Ta$_3$WS$_8$ (Imm2, #44) was studied in r2SCAN+rVV10, where its density equals 7.16 g/cm³ and its total DOS at the Fermi energy equals 0.54 per eV per atom.
Within GGA-PBE, CsH$_4$BO$_4$ (I$\bar{4}$, #82) is found to have a density of 2.68 g/cm³ and a cohesive energy of 4.35 eV atom⁻¹.
Within r2SCAN+U, Ba$_2$CrUO$_6$ (Fm$\bar{3}$m, #225) is found to have a density of 7.62 g/cm³ and an energy relative to competing phases of -62 meV atom⁻¹.
CuF2 (Pbca) was studied in r²SCAN, where its density equals 5.12 g/cm³, its energy relative to competing phases equals 13 meV atom⁻¹ and its cohesive energy equals 3.70 eV atom⁻¹. Measurements on CuF2 (P21/c) find a density of 4.85 g/cm³ and a cohesive energy of 3.55 eV per atom (heats of formation).
Within GGA-PBE, BrC2Gd2Mn (Amm2, no. 38) is found to have a density of 7.08 g/cm³, an energy relative to competing phases of 64 meV atom⁻¹, a cohesive energy of 5.37 eV atom⁻¹ and a total DOS at the Fermi energy of 0.40 per eV per atom.
Within r2SCAN+D4, (SCl$_3$)(ICl$_4$) (Cm, #8) is found to have a density of 2.47 g/cm³ and an energy relative to competing phases of 23 meV atom⁻¹.
Ac2CoAlO6 (Fm-3m) was studied in r²SCAN, where its density equals 9.19 g/cm³, its energy relative to competing phases equals -3 meV atom⁻¹ and its cohesive energy equals 6.31 eV atom⁻¹.
Within GGA-PBE, cubic Tl2SiF6 (Fm-3m) is found to have a density of 5.58 g/cm³, an energy relative to competing phases of -49 meV atom⁻¹ and a cohesive energy of 4.37 eV atom⁻¹. In the lab, it shows a density of 5.72 g/cm³.
KLi$_4$Br$_5$ (Cc, #9) was studied in r²SCAN, where its density equals 2.73 g/cm³, its energy relative to competing phases equals 37 meV atom⁻¹ and its cohesive energy equals 3.14 eV atom⁻¹.
Fe$_2$NiPd$_2$Pt$_3$ (Pmmm, #47) was studied in r²SCAN, where its density equals 14.33 g/cm³, its energy relative to competing phases equals 33 meV atom⁻¹, its cohesive energy equals 5.13 eV atom⁻¹ and its total DOS at the Fermi energy equals 0.63 per eV per atom.
Within GGA-PBE, Ti3Co (Cmcm) is found to have a density of 5.43 g/cm³, a cohesive energy of 5.42 eV atom⁻¹ and a total DOS at the Fermi energy of 1.36 per eV per atom.
Within r2SCAN+rVV10, CaMnVTe$_3$ (P$\bar{6}$m2, #187) is found to have a density of 5.60 g/cm³, an energy relative to competing phases of 36 meV atom⁻¹ and a cohesive energy of 4.02 eV atom⁻¹.
Within r2SCAN+rVV10, Li2PrSb2 (P4/nmm, no. 129) is found to have a density of 5.67 g/cm³, an energy relative to competing phases of 123 meV atom⁻¹ and a total DOS at the Fermi energy of 0.17 per eV per atom.
Ag$_5$SbSe$_4$ (Cmc2$_1$, #36) was studied in r2SCAN+rVV10, where its density equals 7.11 g/cm³, its energy relative to competing phases equals 10 meV atom⁻¹ and its cohesive energy equals 3.10 eV atom⁻¹.
Ba$_4$CaPtIn$_2$ (Fmmm, #69) (spin polarization neglected) was studied in r²SCAN, where its density equals 5.25 g/cm³, its cohesive energy equals 3.12 eV atom⁻¹ and its total DOS at the Fermi energy equals 0.805 per eV per atom.
NaLiBe$_2$As$_2$ (P6$_3$/mmc, #194) was studied in r²SCAN, where its density equals 3.17 g/cm³, its energy relative to competing phases equals 25 meV atom⁻¹ and its cohesive energy equals 3.20 eV atom⁻¹.